DFT results

KAgMgTe2 [No. 119], neutral V_Te
functional: r²SCAN+rVV10
vacancy-induced change in total magnetic moment: 0.00 μ_B

La3AsS3 [No. 161], neutral V_S
functional: r2SCAN meta-GGA
vacancy-induced change in total magnetic moment: 0.00 μ_B

MnScTiO4 [No. 74], neutral V_O
functional: r2SCAN meta-GGA
vacancy-induced change in total magnetic moment: 0.00 μ_B

ordered Hf0.75Ti0.25N [No. 166], neutral V_N
functional: r2SCAN meta-GGA
vacancy-induced change in total magnetic moment: 0.00 μ_B

scandium aluminate [No. 161], neutral V_Sc
functional: r2SCAN meta-GGA
vacancy-induced change in total magnetic moment: 3 μ_B

monoclinic europium molybdate, neutral V_Mo
functional: r2SCAN meta-GGA
vacancy-induced change in total magnetic moment: 2 μ_B

ordered InTe0.75Se0.25 [No. 13], neutral V_In
functional: r²SCAN+rVV10
vacancy-induced change in total magnetic moment: 0.00 μ_B

Sc4ZrN5 [No. 87], neutral V_N
functional: r²SCAN+rVV10
vacancy-induced change in total magnetic moment: 0.00 μ_B

Zr4As2O13 [No. 5], neutral V_O
functional: r2SCAN meta-GGA
vacancy-induced change in total magnetic moment: 0.00 μ_B

KCuS [No. 62], neutral V_Cu
functional: r2SCAN meta-GGA
vacancy-induced change in total magnetic moment: 0.89 μ_B

LiY2FeO6 [No. 14], neutral V_O
functional: r²SCAN+rVV10
vacancy-induced change in total magnetic moment: 1.25 μ_B

Cs2CdSe2 [No. 72], neutral V_Cd
functional: r²SCAN+rVV10
vacancy-induced change in total magnetic moment: 0.00 μ_B

BeGaAlO4 [No. 62], neutral V_O
functional: r2SCAN meta-GGA
vacancy-induced change in total magnetic moment: 0.00 μ_B

BaBe4SnO7 [No. 186], neutral V_O
functional: r²SCAN+rVV10
vacancy-induced change in total magnetic moment: 0.00 μ_B

Cu3Ta4O12 [No. 155], neutral V_O
functional: r2SCAN meta-GGA
vacancy-induced change in total magnetic moment: -2.01 μ_B

alpha-alumina, neutral V_O
functional: r2SCAN meta-GGA
vacancy-induced change in total magnetic moment: 0.00 μ_B

Be3ScN3 [No. 194], neutral V_N
functional: r2SCAN meta-GGA
vacancy-induced change in total magnetic moment: 0.00 μ_B

Pt5In3 [Cmmm], neutral Pt vacancy
functional: r2SCAN meta-GGA
vacancy-induced change in total magnetic moment: 0.00 μ_B

hafnium(IV) nitride [No. 166], neutral V_N
functional: r2SCAN meta-GGA
vacancy-induced change in total magnetic moment: 0.00 μ_B

delafossite copper aluminum oxide [No. 166], neutral V_Cu
functional: DFT (PBEsol)
vacancy-induced change in total magnetic moment: 0.00 μ_B

NaCa4GaAs2Te3 [P21/c], neutral Te vacancy
functional: r²SCAN+rVV10
vacancy-induced change in total magnetic moment: 0.00 μ_B

Hf2TiNb4C5 [No. 12], neutral V_C
functional: r2SCAN meta-GGA
vacancy-induced change in total magnetic moment: 0.00 μ_B

LiBa3AlSb2Se2 [No. 10], neutral V_Se
functional: r2SCAN meta-GGA
vacancy-induced change in total magnetic moment: 0.96 μ_B

TlAgMgCdSe4 [I-4], neutral Tl vacancy
functional: r2SCAN meta-GGA
vacancy-induced change in total magnetic moment: 1 μ_B